Relaxed structures from a DFT study of interstitial C at the Si core of the Frank partial of vacancy type in SiC (P63mc)

They can include metastable forms and reference structures, such as a clean host or a free molecule. Learned potentials proposed many of the starting structures, and made any amorphous part.

The defect in the perfect supercell (C385Si384), relaxed in r2SCAN:
769
Lattice="15.992 -20.1532 0 15.992 20.1532 0 0 0 12.3107" pbc="T T T"
C 17.922 -15.649 0.016
Si 16.005 -15.426 0.013
C 15.994 -13.314 0
C 21.33 -13.224 0.007
Si 19.552 -12.588 0.006
C 14.219 -10.716 0
C 19.55 -10.696 0.004
Si 15.993 -10.088 0.001
Si 21.324 -10.075 0.003
C 10.66 -8.188 -0.001
C 15.992 -8.193 0.001
C 21.324 -8.187 0.001
Si 7.108 -7.559 0
Si 12.439 -7.561 0
Si 17.767 -7.562 0.002
Si 23.099 -7.558 0
C 7.108 -5.664 0.001
C 12.438 -5.665 0.001
C 17.768 -5.665 0
Si 5.333 -5.041 0.001
Si 10.663 -5.041 0.001
Si 15.992 -5.042 0.001
Si 21.321 -5.041 -0.001
C 5.333 -3.152 0.002
C 10.663 -3.152 0.002
C 15.992 -3.153 0
Si 3.557 -2.524 0
Si 8.887 -2.52 0.003
Si 14.215 -2.522 0.001
Si 19.544 -2.521 -0.001
C 3.559 -0.627 0.004
C 8.888 -0.625 0.005
C 14.216 -0.626 0.002
Si 5.339 0.001 0.007
Si 10.665 -0.002 0.004
Si 15.992 -0.003 0.001
C 5.348 1.892 0.013
C 10.667 1.887 0.004
C 15.992 1.886 0
Si 7.124 2.521 0.007
Si 12.443 2.518 0.002
C 7.122 4.415 0.007
C 12.443 4.413 0.002
Si 5.346 5.041 0.01
Si 10.667 5.037 0.004
Si 15.993 5.036 0
C 10.665 6.926 0.003
C 15.992 6.925 0
Si 8.888 7.557 0.004
Si 14.216 7.556 0.001
Si 19.544 7.556 -0.001
C 8.886 9.452 0.002
C 14.216 9.45 0
C 19.545 9.451 -0.001
Si 10.662 10.074 0.001
Si 15.992 10.073 -0.001
Si 21.322 10.074 -0.001
C 10.661 11.963 -0.001
C 21.323 11.963 0
Si 17.769 12.592 -0.001
C 17.769 14.487 -0.001
Si 18.02 -17.51 0.118
C 16.212 -17.455 0.286
C 13.311 -13.203 1.54
Si 11.542 -12.584 1.535
Si 16.871 -12.624 1.52
C 11.544 -10.694 1.538
C 16.88 -10.713 1.537
C 22.214 -10.699 1.543
Si 7.995 -10.077 1.538
Si 13.329 -10.084 1.535
Si 18.655 -10.082 1.542
C 7.996 -8.189 1.539
C 13.327 -8.192 1.538
C 18.657 -8.191 1.541
C 23.989 -8.189 1.539
Si 9.773 -7.558 1.539
Si 15.104 -7.562 1.539
Si 20.433 -7.559 1.54
Si 25.765 -7.559 1.538
C 9.773 -5.663 1.54
C 15.103 -5.665 1.54
C 20.433 -5.664 1.538
C 25.764 -5.665 1.536
Si 7.998 -5.04 1.54
Si 13.328 -5.042 1.54
Si 18.656 -5.041 1.538
Si 23.986 -5.04 1.536
C 2.667 -3.151 1.539
C 7.998 -3.151 1.542
C 13.327 -3.152 1.54
C 18.656 -3.152 1.538
C 23.986 -3.151 1.535
C 29.313 -3.163 1.538
Si 6.222 -2.52 1.542
Si 11.551 -2.521 1.541
Si 16.879 -2.521 1.539
Si 22.208 -2.52 1.536
Si 27.539 -2.52 1.533
C 0.889 -0.61 1.521
C 6.224 -0.625 1.546
C 11.552 -0.626 1.542
C 16.879 -0.626 1.539
C 22.207 -0.626 1.536
C 27.544 -0.621 1.53
Si 2.685 -0.002 1.544
Si 8.002 -0.001 1.545
Si 13.328 -0.003 1.541
Si 18.655 -0.002 1.538
Si 23.983 -0.001 1.534
Si 29.324 -0.001 1.528
C 8.008 1.888 1.548
C 13.329 1.886 1.541
C 18.655 1.886 1.537
C 23.982 1.888 1.533
C 29.349 1.898 1.518
Si 9.783 2.519 1.544
Si 15.105 2.517 1.539
Si 20.43 2.518 1.535
Si 25.757 2.521 1.53
C 9.782 4.413 1.544
C 15.105 4.412 1.539
C 20.431 4.413 1.536
C 25.758 4.415 1.534
Si 8.007 5.039 1.547
Si 13.33 5.036 1.54
Si 18.656 5.036 1.537
Si 23.982 5.038 1.534
C 8.002 6.927 1.544
C 13.329 6.925 1.54
C 18.656 6.925 1.538
C 23.984 6.927 1.536
Si 6.224 7.56 1.546
Si 11.552 7.556 1.541
Si 16.88 7.556 1.538
Si 22.209 7.557 1.537
C 11.551 9.451 1.54
C 16.881 9.45 1.538
C 22.21 9.452 1.538
Si 7.997 10.076 1.541
Si 13.327 10.073 1.539
Si 18.657 10.074 1.538
C 13.327 11.962 1.538
C 18.657 11.963 1.538
Si 15.104 12.591 1.537
Si 20.435 12.594 1.538
C 15.103 14.487 1.536
C 20.435 14.489 1.539
Si 13.323 15.104 1.538
Si 18.658 15.111 1.538
Si 16.884 17.628 1.536
Si 13.294 -15.073 1.557
Si 18.708 -15.068 1.572
C 18.674 -13.199 1.559
C 2.763 1.876 1.614
Si 4.513 2.523 1.585
C 4.482 4.418 1.567
Si 15.078 -17.501 1.745
C 15.04 -15.647 1.658
C 16.009 -18.272 3.137
Si 17.791 -17.621 3.103
C 17.775 -15.725 3.084
Si 15.995 -15.068 3.122
C 10.655 -13.223 3.075
C 16.001 -13.199 3.096
C 21.332 -13.22 3.089
Si 14.215 -12.588 3.078
Si 19.554 -12.58 3.092
C 8.882 -10.7 3.077
C 14.215 -10.697 3.08
C 19.551 -10.69 3.087
Si 10.66 -10.075 3.077
Si 15.996 -10.082 3.076
Si 21.326 -10.073 3.082
C 10.661 -8.187 3.079
C 15.993 -8.191 3.078
C 21.325 -8.186 3.079
Si 7.108 -7.559 3.078
Si 12.44 -7.56 3.077
Si 17.769 -7.559 3.079
Si 23.1 -7.557 3.078
C 7.108 -5.664 3.079
C 12.439 -5.665 3.078
C 17.768 -5.663 3.078
C 23.099 -5.662 3.075
Si 5.333 -5.041 3.079
Si 10.663 -5.041 3.079
Si 15.992 -5.041 3.078
Si 21.321 -5.04 3.076
Si 26.651 -5.041 3.074
C 5.334 -3.152 3.081
C 10.663 -3.152 3.08
C 15.991 -3.152 3.078
C 21.321 -3.151 3.075
C 26.651 -3.15 3.072
Si 3.558 -2.522 3.082
Si 8.887 -2.521 3.081
Si 14.215 -2.522 3.079
Si 19.543 -2.521 3.076
Si 24.873 -2.52 3.073
C 3.56 -0.63 3.086
C 8.888 -0.626 3.084
C 14.215 -0.626 3.079
C 19.543 -0.626 3.076
C 24.874 -0.625 3.071
C 30.208 -0.625 3.066
Si -0.002 0 3.074
Si 5.343 -0.003 3.09
Si 10.665 -0.002 3.082
Si 15.991 -0.003 3.078
Si 21.318 -0.002 3.074
Si 26.65 -0.001 3.069
C 5.373 1.885 3.113
C 10.668 1.887 3.084
C 15.992 1.886 3.078
C 21.317 1.887 3.073
C 26.65 1.887 3.065
Si 7.136 2.521 3.098
Si 12.443 2.518 3.081
Si 17.767 2.518 3.076
Si 23.093 2.519 3.071
Si 28.421 2.527 3.068
C 7.129 4.415 3.092
C 12.444 4.413 3.08
C 17.768 4.412 3.076
C 23.094 4.414 3.072
C 28.408 4.418 3.083
Si 5.356 5.045 3.098
Si 10.668 5.037 3.082
Si 15.992 5.036 3.077
Si 21.318 5.037 3.074
Si 26.638 5.042 3.078
C 10.665 6.926 3.081
C 15.992 6.925 3.077
C 21.32 6.926 3.076
Si 8.889 7.558 3.083
Si 14.216 7.556 3.078
Si 19.544 7.556 3.076
Si 24.872 7.559 3.076
C 8.887 9.452 3.08
C 14.216 9.45 3.078
C 19.545 9.451 3.077
Si 10.662 10.074 3.079
Si 15.992 10.073 3.077
Si 21.322 10.075 3.077
C 10.662 11.963 3.077
C 15.992 11.962 3.076
C 21.323 11.964 3.077
Si 12.437 12.591 3.077
Si 17.769 12.593 3.077
C 12.436 14.485 3.076
C 17.769 14.489 3.077
Si 15.992 15.11 3.074
C 15.992 17.002 3.071
Si 14.214 17.63 3.071
Si 15.105 -17.628 4.647
C 15.104 -15.734 4.641
Si 13.322 -15.111 4.617
Si 18.666 -15.109 4.629
C 13.325 -13.224 4.616
C 18.664 -13.221 4.627
Si 11.548 -12.594 4.614
Si 16.889 -12.58 4.626
C 11.549 -10.7 4.616
C 16.886 -10.691 4.623
C 22.215 -10.698 4.622
Si 7.995 -10.077 4.616
Si 13.328 -10.076 4.617
Si 18.661 -10.07 4.623
C 7.996 -8.189 4.617
C 13.327 -8.188 4.618
C 18.659 -8.183 4.62
C 23.989 -8.188 4.617
Si 9.774 -7.558 4.617
Si 15.104 -7.56 4.617
Si 20.435 -7.556 4.618
Si 25.765 -7.558 4.615
C 9.774 -5.663 4.618
C 15.104 -5.664 4.617
C 20.434 -5.662 4.616
C 25.764 -5.663 4.613
Si 7.998 -5.041 4.618
Si 13.327 -5.042 4.617
Si 18.656 -5.04 4.616
Si 23.986 -5.04 4.614
C 2.667 -3.154 4.618
C 7.999 -3.152 4.62
C 13.327 -3.152 4.618
C 18.656 -3.151 4.615
C 23.985 -3.151 4.612
C 29.317 -3.152 4.609
Si 6.223 -2.522 4.621
Si 11.552 -2.521 4.619
Si 16.879 -2.521 4.616
Si 22.208 -2.52 4.613
Si 27.539 -2.52 4.61
C 0.894 -0.629 4.605
C 6.226 -0.628 4.626
C 11.552 -0.626 4.62
C 16.878 -0.626 4.616
C 22.207 -0.626 4.612
C 27.54 -0.624 4.608
Si 2.672 0.001 4.622
Si 8.004 -0.002 4.625
Si 13.329 -0.003 4.619
Si 18.654 -0.002 4.615
Si 23.983 -0.001 4.61
Si 29.316 0.001 4.606
C 2.68 1.891 4.639
C 8.014 1.886 4.633
C 13.33 1.886 4.619
C 18.653 1.886 4.614
C 23.981 1.887 4.607
C 29.317 1.892 4.605
Si 4.459 2.522 4.636
Si 9.786 2.519 4.626
Si 15.105 2.517 4.617
Si 20.428 2.518 4.611
Si 25.756 2.521 4.605
C 4.452 4.417 4.628
C 9.784 4.413 4.624
C 15.106 4.412 4.617
C 20.43 4.413 4.612
C 25.752 4.414 4.613
Si 8.009 5.04 4.627
Si 13.331 5.036 4.618
Si 18.655 5.037 4.614
Si 23.978 5.039 4.613
C 8.004 6.928 4.624
C 13.329 6.925 4.618
C 18.656 6.925 4.615
C 23.983 6.927 4.614
Si 6.227 7.562 4.625
Si 11.553 7.557 4.619
Si 16.88 7.556 4.616
Si 22.208 7.557 4.615
C 11.552 9.451 4.617
C 16.88 9.45 4.615
C 22.209 9.452 4.615
Si 7.999 10.077 4.619
Si 13.328 10.073 4.616
Si 18.657 10.074 4.615
C 13.327 11.962 4.615
C 18.657 11.963 4.615
Si 15.103 12.592 4.614
Si 20.435 12.594 4.616
C 15.103 14.488 4.612
C 20.435 14.489 4.617
Si 13.325 15.111 4.612
Si 18.659 15.111 4.617
Si 16.883 17.63 4.612
C 26.65 -3.152 6.148
Si 24.872 -2.521 6.15
C 24.87 -0.626 6.148
C 30.206 -0.625 6.144
Si 0.002 -0.006 6.143
Si 26.645 0 6.145
C 21.313 1.886 6.148
C 26.64 1.888 6.142
Si 23.086 2.519 6.144
Si 28.415 2.522 6.138
C 23.089 4.414 6.149
C 28.419 4.415 6.149
Si 26.643 5.04 6.149
C 15.991 16.998 6.147
Si 14.213 17.631 6.147
C 15.999 -18.272 6.15
Si 17.776 -17.631 6.173
C 17.772 -15.737 6.167
Si 15.994 -15.107 6.166
C 10.657 -13.226 6.152
C 15.996 -13.22 6.161
C 21.329 -13.224 6.163
Si 14.216 -12.594 6.156
Si 19.551 -12.592 6.164
C 8.883 -10.701 6.154
C 14.216 -10.7 6.156
C 19.55 -10.697 6.16
Si 10.661 -10.078 6.155
Si 15.994 -10.075 6.16
Si 21.325 -10.075 6.159
C 10.661 -8.189 6.156
C 15.992 -8.187 6.158
C 21.324 -8.187 6.157
Si 7.108 -7.558 6.155
Si 12.439 -7.559 6.157
Si 17.768 -7.556 6.157
Si 23.099 -7.557 6.155
C 7.108 -5.664 6.156
C 12.439 -5.664 6.157
C 17.768 -5.662 6.156
C 23.098 -5.663 6.153
Si 5.332 -5.041 6.156
Si 10.663 -5.041 6.157
Si 15.991 -5.041 6.156
Si 21.321 -5.039 6.154
Si 26.651 -5.041 6.151
C 5.332 -3.152 6.158
C 10.663 -3.152 6.158
C 15.991 -3.152 6.156
C 21.32 -3.151 6.152
Si 3.557 -2.521 6.157
Si 8.888 -2.521 6.159
Si 14.215 -2.521 6.157
Si 19.543 -2.521 6.154
C 3.558 -0.625 6.162
C 8.889 -0.627 6.162
C 14.216 -0.626 6.157
C 19.541 -0.626 6.153
Si 5.336 -0.001 6.164
Si 10.666 -0.003 6.16
Si 15.992 -0.003 6.156
Si 21.316 -0.002 6.15
C 5.34 1.887 6.172
C 10.67 1.886 6.163
C 15.992 1.886 6.156
Si 7.118 2.52 6.167
Si 12.445 2.518 6.16
Si 17.767 2.518 6.154
C 7.116 4.414 6.163
C 12.445 4.412 6.158
C 17.768 4.412 6.154
Si 5.338 5.041 6.166
Si 10.67 5.037 6.16
Si 15.993 5.036 6.155
Si 21.316 5.037 6.151
C 10.667 6.926 6.159
C 15.993 6.925 6.155
C 21.319 6.926 6.153
Si 8.891 7.559 6.16
Si 14.217 7.555 6.156
Si 19.544 7.556 6.154
Si 24.873 7.558 6.153
C 14.216 9.45 6.155
C 8.888 9.453 6.158
C 19.545 9.451 6.154
Si 10.663 10.075 6.156
Si 15.992 10.073 6.154
Si 21.322 10.075 6.154
C 10.662 11.963 6.154
C 15.992 11.962 6.153
C 21.323 11.964 6.155
Si 12.438 12.593 6.153
Si 17.769 12.593 6.154
C 12.437 14.488 6.15
C 17.769 14.488 6.154
Si 15.991 15.109 6.15
Si 15.095 -17.63 7.65
C 15.099 -15.739 7.686
Si 13.317 -15.114 7.688
Si 18.66 -15.111 7.707
C 13.324 -13.227 7.692
C 18.662 -13.224 7.701
Si 11.547 -12.596 7.692
Si 16.882 -12.594 7.704
C 11.549 -10.701 7.693
C 16.883 -10.7 7.698
C 22.215 -10.699 7.697
Si 7.995 -10.078 7.693
Si 13.328 -10.079 7.696
Si 18.659 -10.074 7.697
C 7.996 -8.189 7.694
C 13.327 -8.19 7.695
C 18.657 -8.186 7.695
C 23.989 -8.188 7.694
Si 9.774 -7.559 7.695
Si 15.104 -7.56 7.697
Si 20.434 -7.557 7.695
Si 25.764 -7.559 7.692
C 9.774 -5.664 7.695
C 15.104 -5.664 7.696
C 20.434 -5.662 7.693
C 25.763 -5.665 7.689
Si 7.998 -5.041 7.695
Si 13.327 -5.042 7.696
Si 18.656 -5.04 7.695
Si 23.985 -5.041 7.691
C 2.667 -3.154 7.695
C 7.998 -3.152 7.697
C 13.327 -3.152 7.696
C 18.656 -3.151 7.693
C 23.984 -3.152 7.688
C 29.315 -3.154 7.685
Si 6.222 -2.521 7.697
Si 11.552 -2.521 7.697
Si 16.879 -2.521 7.695
Si 22.206 -2.521 7.691
Si 27.537 -2.522 7.686
C 0.892 -0.638 7.675
C 6.223 -0.626 7.701
C 11.553 -0.627 7.698
C 16.879 -0.626 7.694
C 22.203 -0.627 7.689
C 27.534 -0.626 7.684
Si 2.668 -0.001 7.7
Si 8.001 -0.002 7.7
Si 13.329 -0.003 7.697
Si 18.655 -0.003 7.693
Si 23.976 -0.002 7.685
Si 29.309 -0.001 7.678
C 2.667 1.889 7.719
C 8.004 1.886 7.703
C 13.331 1.886 7.697
C 18.654 1.886 7.692
C 23.966 1.886 7.68
C 29.303 1.889 7.672
Si 4.447 2.521 7.708
Si 9.781 2.518 7.7
Si 15.106 2.517 7.695
Si 20.429 2.518 7.69
Si 25.733 2.52 7.672
C 4.448 4.415 7.704
C 9.782 4.413 7.697
C 15.106 4.412 7.695
C 20.43 4.413 7.691
C 25.748 4.414 7.683
Si 8.007 5.039 7.699
Si 13.331 5.036 7.696
Si 18.655 5.036 7.693
Si 23.976 5.039 7.687
C 8.003 6.927 7.698
C 13.329 6.925 7.696
C 18.656 6.925 7.693
C 23.982 6.927 7.691
Si 6.226 7.561 7.699
Si 11.553 7.556 7.697
Si 16.88 7.556 7.694
Si 22.207 7.557 7.692
C 11.551 9.451 7.695
C 16.88 9.45 7.693
C 22.209 9.452 7.693
Si 7.999 10.076 7.696
Si 13.327 10.073 7.694
Si 18.657 10.074 7.693
C 13.326 11.961 7.691
C 18.658 11.962 7.693
Si 15.103 12.59 7.691
Si 20.435 12.593 7.694
C 15.101 14.484 7.688
C 20.435 14.488 7.695
Si 13.324 15.109 7.688
Si 18.659 15.11 7.694
Si 16.882 17.624 7.683
C 15.989 -18.285 9.152
Si 15.98 -15.112 9.231
C 10.654 -13.224 9.23
C 15.991 -13.23 9.236
C 21.33 -13.223 9.236
Si 14.215 -12.599 9.235
Si 19.552 -12.582 9.234
C 8.882 -10.7 9.232
C 14.215 -10.704 9.233
C 19.551 -10.692 9.233
Si 10.661 -10.078 9.233
Si 15.994 -10.085 9.241
Si 21.325 -10.074 9.236
C 10.661 -8.189 9.233
C 15.992 -8.192 9.236
C 21.324 -8.186 9.234
Si 7.108 -7.559 9.233
Si 12.439 -7.561 9.235
Si 17.768 -7.56 9.236
Si 23.1 -7.557 9.233
C 7.108 -5.664 9.234
C 12.439 -5.665 9.235
C 17.768 -5.664 9.234
C 23.099 -5.663 9.231
Si 5.332 -5.041 9.234
Si 10.663 -5.041 9.234
Si 15.992 -5.042 9.234
Si 21.321 -5.04 9.232
Si 26.65 -5.044 9.227
C 5.333 -3.151 9.235
C 10.663 -3.152 9.235
C 15.992 -3.152 9.234
C 21.32 -3.152 9.231
C 26.646 -3.156 9.223
Si 3.557 -2.521 9.234
Si 8.887 -2.521 9.236
Si 14.216 -2.522 9.235
Si 19.543 -2.521 9.232
Si 24.869 -2.523 9.226
C 3.556 -0.623 9.24
C 8.888 -0.626 9.238
C 14.216 -0.627 9.235
C 19.542 -0.626 9.232
C 24.862 -0.629 9.223
C 30.199 -0.631 9.219
Si 5.336 -0.002 9.239
Si 10.665 -0.002 9.237
Si 15.992 -0.003 9.234
Si 21.317 -0.002 9.229
Si 26.632 -0.005 9.217
C 5.338 1.886 9.243
C 10.667 1.886 9.238
C 15.993 1.886 9.234
C 21.316 1.886 9.229
C 26.603 1.883 9.202
Si 7.117 2.52 9.24
Si 12.443 2.518 9.236
Si 17.768 2.517 9.232
Si 23.09 2.518 9.226
Si 28.355 2.523 9.183
C 7.122 4.414 9.236
C 12.443 4.412 9.235
C 17.768 4.412 9.232
C 23.093 4.413 9.228
C 28.4 4.414 9.215
Si 5.348 5.042 9.235
Si 10.668 5.037 9.236
Si 15.993 5.036 9.233
Si 21.318 5.037 9.23
Si 26.635 5.042 9.221
C 10.665 6.926 9.236
C 15.993 6.925 9.233
C 21.32 6.926 9.231
Si 8.889 7.558 9.237
Si 14.217 7.555 9.234
Si 19.544 7.556 9.232
Si 24.872 7.559 9.23
C 14.216 9.45 9.233
C 8.887 9.452 9.235
C 19.545 9.451 9.232
Si 10.662 10.074 9.234
Si 15.992 10.073 9.232
Si 21.322 10.074 9.232
C 10.661 11.963 9.232
C 15.992 11.962 9.231
C 21.323 11.963 9.232
Si 12.437 12.59 9.229
Si 17.769 12.591 9.231
C 12.435 14.484 9.226
C 17.769 14.485 9.231
Si 15.989 15.101 9.225
C 15.987 16.987 9.218
Si 14.21 17.624 9.223
Si 15.989 20.134 9.2
Si 17.761 -17.62 9.255
C 17.768 -15.729 9.252
Si 14.926 -17.651 10.537
C 15.045 -15.782 10.703
C 0.904 -0.672 10.723
Si 29.281 -0.018 10.745
C 29.193 1.868 10.703
Si 16.89 17.597 10.748
Si 13.308 -15.109 10.754
Si 18.7 -15.073 10.766
C 13.32 -13.228 10.768
C 18.672 -13.202 10.767
Si 11.548 -12.595 10.771
Si 16.869 -12.627 10.798
C 11.548 -10.701 10.771
C 16.88 -10.715 10.777
C 22.214 -10.699 10.775
Si 7.995 -10.077 10.771
Si 13.33 -10.086 10.776
Si 18.654 -10.083 10.775
C 7.995 -8.189 10.772
C 13.327 -8.193 10.774
C 18.657 -8.191 10.774
C 23.989 -8.189 10.772
Si 9.773 -7.558 10.772
Si 15.104 -7.562 10.774
Si 20.433 -7.559 10.773
Si 25.764 -7.56 10.771
C 9.773 -5.663 10.773
C 15.103 -5.666 10.773
C 20.433 -5.664 10.771
C 25.764 -5.665 10.768
Si 7.997 -5.04 10.773
Si 13.327 -5.042 10.773
Si 18.656 -5.041 10.772
Si 23.986 -5.041 10.77
C 2.673 -3.164 10.771
C 7.998 -3.151 10.775
C 13.327 -3.153 10.773
C 18.656 -3.152 10.771
C 23.985 -3.152 10.768
C 29.308 -3.165 10.758
Si 6.222 -2.52 10.775
Si 11.552 -2.521 10.774
Si 16.879 -2.522 10.772
Si 22.207 -2.521 10.769
Si 27.528 -2.53 10.762
C 6.223 -0.625 10.778
C 11.552 -0.626 10.775
C 16.879 -0.626 10.772
C 22.206 -0.626 10.769
C 27.516 -0.639 10.756
Si 2.669 -0.002 10.782
Si 8.001 -0.001 10.777
Si 13.328 -0.003 10.774
Si 18.655 -0.002 10.771
Si 23.98 -0.003 10.766
C 2.66 1.895 10.813
C 8.005 1.887 10.778
C 13.33 1.886 10.774
C 18.655 1.886 10.771
C 23.978 1.886 10.766
Si 4.46 2.525 10.779
Si 9.781 2.519 10.776
Si 15.105 2.517 10.773
Si 20.43 2.518 10.769
Si 25.752 2.52 10.761
C 4.471 4.418 10.77
C 9.781 4.413 10.775
C 15.105 4.412 10.772
C 20.431 4.413 10.769
C 25.757 4.414 10.766
Si 8.005 5.039 10.777
Si 13.33 5.036 10.773
Si 18.656 5.036 10.77
Si 23.982 5.038 10.768
C 8.001 6.927 10.776
C 13.329 6.925 10.773
C 18.656 6.925 10.771
C 23.983 6.926 10.769
Si 6.224 7.559 10.777
Si 11.552 7.556 10.774
Si 16.88 7.555 10.771
Si 22.208 7.557 10.77
C 11.551 9.451 10.773
C 16.88 9.45 10.771
C 22.209 9.452 10.771
Si 7.997 10.076 10.774
Si 13.327 10.073 10.771
Si 18.657 10.073 10.771
C 13.326 11.962 10.77
C 18.658 11.962 10.771
Si 15.103 12.59 10.77
Si 20.436 12.592 10.771
C 15.102 14.485 10.768
C 20.437 14.485 10.772
Si 13.322 15.102 10.764
Si 18.662 15.103 10.771
C 15.733 -18.534 11.912
C 10.655 -13.225 12.308
Si 14.242 -12.628 12.309
C 8.882 -10.7 12.309
Si 10.659 -10.075 12.309
C 23.099 -5.663 12.309
Si 26.651 -5.043 12.308
C 21.321 -3.152 12.309
C 26.65 -3.154 12.307
Si 24.872 -2.521 12.306
C 30.163 -0.669 12.289
C 19.543 -0.626 12.309
C 24.871 -0.625 12.306
Si 21.318 -0.002 12.308
Si 26.646 -0.001 12.302
C 21.318 1.887 12.307
C 26.647 1.888 12.304
Si 17.767 2.518 12.309
Si 23.093 2.519 12.306
Si 28.421 2.533 12.292
C 17.768 4.412 12.309
C 23.094 4.413 12.306
C 28.427 4.424 12.309
Si 21.319 5.037 12.308
Si 26.647 5.041 12.306
C 21.32 6.926 12.309
Si 24.873 7.558 12.308
C 15.992 11.962 12.309
Si 12.437 12.591 12.309
C 12.436 14.485 12.307
Si 15.991 15.107 12.307
C 15.989 17.001 12.302
Si 14.191 17.599 12.301
Si 15.967 19.986 12.25
